Computed values

Sr₂Cu₂ZnO₂Se₂ (I4/mmm), positive charge carriers (holes) by HSE06+SOC -> S at carrier concentration 1e+18 cm⁻³ and T = 300 K 533 μV K⁻¹, S at carrier concentration 1e+19 cm⁻³ and T = 300 K 338 μV K⁻¹, S at carrier concentration 1e+20 cm⁻³ and T = 300 K 163 μV K⁻¹, S at carrier concentration 1e+21 cm⁻³ and T = 300 K 62 μV K⁻¹
Y₂AgAuO₄ (P6̄m2), CB electrons by HSE06+SOC -> S at carrier concentration 1e+18 cm⁻³ and T = 300 K -486 μV K⁻¹, S at carrier concentration 1e+19 cm⁻³ and T = 300 K -292 μV K⁻¹, S at carrier concentration 1e+20 cm⁻³ and T = 300 K -127 μV K⁻¹, S at carrier concentration 1e+21 cm⁻³ and T = 300 K -51 μV K⁻¹